r2SCAN run on Au4Ga3RhO8 (P63/mmc) finished: average volume per atom = 12.2 Å³ per atom